Computed values

Task: estimate the DFT (PBEsol) result for Co on the Pd site (CoPd) in LiPdGa2 [Fm-3m, cubic] (1 in 8).
Answer: substitution energy 0.90 eV

Task: estimate the SCAN result for a (001) slab of tetragonal scheelite BiVO4 (8.7 Å film) (remark: doubtful: it includes the strain energy of another functional's geometry).
Answer: surface energy 0.55 J/m2

Q: What does HSE03 give for a (11-20) slab of ordered Sc0.5Ga0.5N [P3m1, trigonal] (6.7 Å film)?
A: The computed band gap is 2.74 eV.

Q: What does PET-OMat-S (machine-learned potential) give for W2PN3 [Cm]?
A: The transverse speed of sound in a polycrystal is 3.743 km/s and the elastic Debye temperature is 554.2 K.

Task: estimate the PBE+D3(BJ) result for the (11-20) surface of Al4AsSb3 [R3m] (6.4 Å film).
Answer: electron affinity 4.86 eV

Q: What does PET-OMat-S (machine-learned potential) give for a neutral C interstitial in TaMoN2 [P-3m1] (32-atom cell, from the pure elements)?
A: The formation energy is 3.93 eV.

Task: estimate the DFT (PBEsol) result for Zn on the Co site (ZnCo) in O3-LiCoO2 (1 in 7).
Answer: lattice constant a 2.834 Å, lattice constant c 13.90 Å, mean distance from the doped site to its 6 nearest neighbours 2.058 Å and change in volume per atom 2.144 %

Task: estimate the PBE0@PBE result for a (11-20) slab of ordered Ge0.25Si0.75 [P3m1, trigonal] (15.6 Å film, hydrogen-capped).
Answer: electron affinity 2.99 eV

Task: estimate the DFT (PBEsol) result for InBSb2 [P3m1, trigonal].
Answer: volume 25.3 Å³/atom

Q: What does DFT (PBE) give for cubic SrSnO3 [Pm-3m]?
A: The lattice constant a is 4.108 Å.

Task: estimate the WC result for a neutral Ti-on-Pt antisite defect (TiPt) in TiPtSi [F-43m, cubic] (24-atom cell, from the pure elements) (remark: doubtful: it includes the strain energy of another functional's geometry).
Answer: formation energy 4.80 eV

Task: estimate the DFT (PBE) result for a neutral Ni-on-Pd antisite defect (NiPd) in PdNi2 [P-3m1, trigonal] (27-atom cell, Pd-rich).
Answer: formation energy -0.20 eV